- α-cristobalite SiO2(101) with 4.9 single silanols per nm², reaction O-Mo(NtBu)2(NMe2)* + H → O-Mo(NtBu)2* + HNMe2 (ligand's removal by a hydrogen atom; following O-H* + Mo(NtBu)2(NMe2)2 → O-Mo(NtBu)2(NMe2)* + HNMe2; the grafted Mo is bonded to one O of the surface), 1.63 nm² cell: HSE06-D3(BJ)//r²SCAN+rVV10 (remark: not checked against measurements) transition-state energy (relative to the separated reactants) -0.55 eV, reverse barrier (from the adsorbed products) 1.65 eV, overall barrier (largest rise from any state to a later one, desorption included) 1.47 eV
- hydroxylated monoclinic HfO<sub>2</sub>(-111) surface (2.3 terminal OH/nm², 2.3 bridging OH/nm²), surface Hf atom (bonded to 6 O, and to F of the adsorbate; 1.9 Å below the adsorbate-free surface's top heavy atom) beside intact adsorbed HF, 0.76 nm⁻² coverage: r²SCAN ΔSCF on r²SCAN+rVV10 geometries (remark: its lab check passed, but had no case like this; at best metastable, as a reacted form is lower; less sure for a transition metal in a compound) core-level Hf 4f7/2 binding-energy shift (relative to the substrate's own line) 0.30 eV, initial-state part of the Hf 4f7/2 shift (relative to the substrate's own line) 0.19 eV, final-state (screening) part of the Hf 4f7/2 shift (relative to the substrate's own line) 0.11 eV
- amorphous phase of InGaZnO<sub>4</sub> (3 K/ps quench), O atom (neighbours Zn at 1.87 Å (which has 3 O), Ga at 1.94 Å (5 O), In at 2.16 Å (6 O), In at 2.56 Å (5 O); 2.57 Å from the defect) at an O vacancy (charge +1; the missing O was bonded to 2 In and 1 Zn; nearest metals Zn at 1.9 Å, In at 2.0 Å, In at 2.0 Å, Ga at 3.3 Å and Zn at 3.6 Å): r²SCAN (remark: a learned potential made the glass; this form is never the stable one in HSE06) net s spin on the atom (in its PAW sphere) 0.005 electrons, net p spin on the atom (in its PAW sphere) 0.045 electrons
- Si(111), with one H on each top Si atom, gain peak (mostly the antisymmetric C-H stretch of CH3 bonded to Si) in the infrared difference spectrum (after less before, reacting groups only, field normal to the surface, 20 cm-1 line width) of the step Si-H* + SiMe3(NMe2) → Si-SiMe3* + HNMe2, 1.2 nm² cell: r²SCAN+rVV10 (remark: the product may have lower forms) harmonic wavenumber 3092 cm-1
- CHCHCCH adsorbed on Mo(110): RPBE//rev-vdW-DF2 (remark: the same calculation in rev-vdW-DF2 missed its lab check) formation energy (against CH4(g) and H2(g)) 3.81 eV
- Si<sub>0.5</sub>Ge<sub>0.5</sub>(100)-(2×1), with one H on each dimer atom, etch step (*Ge)2(*SiH)GeF + HF(g) + H2O(g) → (*Ge)(*SiH)GeF2 + *GeH + H2O(g) (HF breaking the Ge-Ge back bond, with H2O as the proton's relay), surface unit cell of 1.22 nm²: transition-state theory on ωB97M-V//r²SCAN+rVV10 (remark: r2SCAN+rVV10 missed its lab check on barriers; one random arrangement of the alloy) log10 of the rate constant of crossing the barrier in s⁻¹ (from the adsorbed state, 25 °C) -17.3, log10 of the rate constant of crossing the barrier in s⁻¹ (from the adsorbed state, 250 °C) -4.9, log10 of the rate constant of crossing the barrier in s⁻¹ (from the adsorbed state, 600 °C) 1.8
- hcp Ru asymmetric 86° GB (8 -9 1 5)/(4 -3 -1 -15) with interstitial O, site at rank 74 of 143 in descending stability according to a machine-learned interatomic potential, solute atoms per area 0.97 nm⁻²: GGA-PBEsol (remark: not checked against measurements) segregation energy from its most stable site in bulk Ru (negative if bound) -1.05 eV
- amorphous Si<sub>3</sub>N<sub>4</sub>, surface groups: 4.3 NH<sub>2</sub>/nm² + 4.3 NH/nm², reaction N-H* + SiH2I2 → N-SiH2I* + HI, 1.16 nm² surface unit cell: r²SCAN+rVV10 (remark: not checked against measurements; its edge-sharing tetrahedra may be unusually reactive; one patch of a glass that a learned potential made; the adsorbed by-product has given its proton to another atom; the slab has a lower form) reaction energy (from the separated reactants to the adsorbed products) -1.51 eV, desorption energy of the gaseous product 1.24 eV
- a-Ga-Zn-O (cation ratio Ga:Zn = 1:1), Zn atom (bonded to 4 O; 3.59 Å from the defect) at an O vacancy (charge 0; the missing O was bonded to 2 Ga and 1 Zn; nearest metals Ga at 1.4 Å, Zn at 1.8 Å, Ga at 2.1 Å, Ga at 3.3 Å and Zn at 3.3 Å): r²SCAN (remark: not checked against measurements; a learned potential made the glass; with the core hole its sign may differ) initial-state Zn 1s binding-energy shift (relative to its element's mean in the defect-free film) -0.28 eV, initial-state Zn 1s binding-energy shift (relative to the same atom without the defect) 0.07 eV
- gaseous AuBr, name: gold monobromide: ωB97M-V without VV10//ωB97X-D3(BJ) dipole moment 3.91 D
- h-BN (P63/mmc), vacancy of B next to a vacancy of N, at the measured lattice, charge -1, spin 1/2, about C2v symmetry, nucleus: N with 2 B at 1.39 to 1.40 Å, with the most spin, mean of 2 alike: HSE isotropic ¹⁴N hyperfine coupling a 111 MHz, axial ¹⁴N hyperfine coupling b (A∥ = a + 2b) 22.1 MHz, net spin on the atom (in its Voronoi cell) 0.447 electrons, net s spin on the atom (in its PAW sphere) 0.043 electrons, net p spin on the atom (in its PAW sphere) 0.316 electrons
- Ti(OiPr)4 adsorbed on hydroxylated bixbyite Y2O3(111), with 3.1 bridging OH per nm², coverage 0.52 per nm², intact: RPBE-D3//r²SCAN+rVV10 (remark: not checked against measurements) adsorption energy (negative if bound) -2.50 eV
- aqueous-phase reaction [Ga(OH)<sub>3</sub>(NH<sub>2</sub>)]⁻ + H<sub>2</sub>O → [Ga(OH)<sub>4</sub>]⁻ + NH<sub>3</sub>, solutes in molecular (undissociated) form, 1 M in pure water, implicit solvation only: ωB97M-V/SMD//B3LYP-D4 (remark: checked against only a few measurements) Gibbs energy of reaction at 25 °C -49.8 kJ/mol, electronic energy of reaction -41.8 kJ/mol
- amorphous In-Ga-Zn oxide (In:Ga:Zn = 1:3:6), Zn atom (neighbours O at 1.95, 1.96 and 2.20 Å; nearest metal Zn at 2.72 Å; 1.81 Å from the defect) with the most spin in its sphere at an O vacancy (charge +1; the missing O was bonded to 1 Ga and 3 Zn; nearest metals Zn at 1.8 Å, Zn at 2.1 Å, Zn at 2.3 Å, Ga at 2.7 Å and Zn at 2.9 Å): LAK on r²SCAN geometries (remark: not checked against measurements; a learned potential made the glass; the isotropic part lacks core polarization; this form is never the stable one in HSE06) isotropic ⁶⁷Zn hyperfine coupling 349 MHz, principal ⁶⁷Zn hyperfine value (smallest in size) 336 MHz, principal ⁶⁷Zn hyperfine value (middle in size) 340 MHz, principal ⁶⁷Zn hyperfine value (largest in size) 372 MHz
- Ir(CH2CHCCH2)Cp adsorbed on Ir(111): r²SCAN+rVV10//rev-vdW-DF2 (remark: the same calculation in rev-vdW-DF2 missed its lab check) formation energy (against Ir(s), CH4(g) and H2(g)) 8.47 eV
- gas-phase ion-pair formation e⁻ + ZnMe(NMe2) → ZnMe⁺ + NMe2⁻ + e⁻: ωB97M-V//ωB97X-D3(BJ) (remark: not checked against measurements) thermochemical threshold energy at 0 K 9.73 eV